Calculated properties

WSe2 in the monolayer limit, one impact of a neutral 25 eV Ar atom, launched straight down at a 0 K slab, toward a spot 0.1 Å from the middle of the widest space between top atoms, on a line 1.81 Å from one top Se and 1.94 Å from a second, depths counted down from the highest host atom, negative values lying above it
functional: r²SCAN molecular dynamics
remark: one trajectory, not a mean
nearest-neighbor distance of the projectile at t = 38.2 fs: 2.09 Å
nearest-neighbor distance of the projectile at t = 81.4 fs: 2.48 Å
nearest-neighbor distance of the projectile at t = 114.5 fs: 2.61 Å
nearest-neighbor distance of the projectile at t = 135.7 fs: 2.66 Å
nearest-neighbor distance of the projectile at t = 165.3 fs: 3.36 Å
nearest-neighbor distance of the projectile at t = 178.7 fs: 3.92 Å